Computed values

crystal & system & theory & remark & result \\
\hline
aqueous cleavage of the Si-O bond of Si(OSi(OH)3)F2-OSi(OH)3 (a cluster model of SiO2) by water (helped by H3PO4) & plus 3 explicit H2O, etchant conc. 1 M, proceeding associatively & PBE0-D3(BJ)/SMD//B3LYP-D4 & this method missed its lab check; the change with temperature is unreliable & log10 of the Eyring rate per bond in s⁻¹ (80 °C, 1 mol/L of etchant) 4.4; log10 of the Eyring rate per bond in s⁻¹ (160 °C, 1 mol/L of etchant) 3.7 \\
aqueous hydrolysis of the Si–N bond in the silicon nitride cluster model SiF3–N(SiH3)2, assisted by acetic acid & plus 3 explicit H2O, etchant conc. 1 M, proceeding associatively & ωB97M-V/C-PCM//B3LYP-D4 & this method missed its lab check; the change with temperature is unreliable; ωB97M-V's Si-N barriers are far below those from measured etch rates & log10 of the Eyring rate per bond in s⁻¹ (80 °C, 1 mol/L of etchant) 4.7 \\
H3O⁺-promoted acid hydrolysis of the Si-Br bond of the halogen-etched Si model cluster Si(SiH3)3-Br in water & plus 2 explicit H2O, etchant conc. 1 M, proceeding associatively & PBE0-D3(BJ)/SMD//B3LYP-D4 & this method missed its lab check; the change with temperature is unreliable; rough, as its top isn't a saddle; probably too high, as the hydronium must stay beside the bond & log10 of the Eyring rate per bond in s⁻¹ (80 °C, 1 mol/L of etchant) -0.6; log10 of the Eyring rate per bond in s⁻¹ (160 °C, 1 mol/L of etchant) 0.3 \\
NH4⁺-assisted cleavage by F⁻ of the Si–N bond in a Si(CH3)3-NHSiH3 cluster representing SiCN in water & microsolvated by 3 additional H2O, c(preassociated etchant) = 1 mol/L, associative path & r²SCAN-D4/SMD//B3LYP-D4 & this method missed its lab check; the change with temperature is unreliable; ωB97M-V's Si-N barriers are far below those from measured etch rates & log10 of the Eyring rate per bond in s⁻¹ (80 °C, 1 mol/L of preassociated etchant) 0.5 \\
Ge-Ge bond breaking by HF in aqueous germanium etching (cluster model Ge(GeH3)(OH)2-GeH3) & etchant 1 mol dm⁻³, 1 additional explicit solvent water, direct route with no adduct & LC-ωPBE-D3(BJ)/SMD//B3LYP-D4 & this method missed its lab check; the change with temperature is unreliable; ωB97M-V's barriers for Ge and SiGe are far above those from measured etch rates & log10 of the Eyring rate per bond in s⁻¹ (80 °C, 1 mol/L of etchant) -17.7 \\
the aqueous cleavage of the Hf-O bond of Hf(OH)3-OHf(OH)3 (a cluster model of HfO2) by acid hydrolysis with H3O⁺ & 6 further explicit waters, etchant at 1 mol/L, hydrolysis & ωB97M-V/C-PCM//B3LYP-D4 & this method missed its lab check; the change with temperature is unreliable; the metal has fewer neighbors than in many solids, so may react far more easily than its film; the metal may hold too few waters; ωB97M-V's barriers on metals are below measured ones; forms with a further bridge, which can be much lower, were left out & log10 of the Eyring rate per bond in s⁻¹ (80 °C, 1 mol/L of etchant) 0.8; log10 of the Eyring rate per bond in s⁻¹ (160 °C, 1 mol/L of etchant) 3.1 \\
the aqueous cleavage of the Si-Sb bond of SiH2(OH)-SbH2 (a cluster model of antimony-doped silicon) by water (helped by NH3) & 3 further explicit waters, etchant at 1 mol/L, associative path & LC-ωPBE-D3(BJ)/SMD//B3LYP-D4 & this method missed its lab check; the change with temperature is unreliable & log10 of the Eyring rate per bond in s⁻¹ (80 °C, 1 mol/L of etchant) 2.9 \\
F⁻ attack on a SiH2(GeH3)-GeH3 cluster representing SiGe with Si–Ge bond rupture in aqueous medium & plus 2 explicit H2O, etchant conc. 1 M, proceeding associatively & r²SCAN-D4/SMD//B3LYP-D4 & this method missed its lab check; the change with temperature is unreliable; ωB97M-V's barriers for Ge and SiGe are far above those from measured etch rates & log10 of the Eyring rate per bond in s⁻¹ (80 °C, 1 mol/L of etchant) 2.7 \\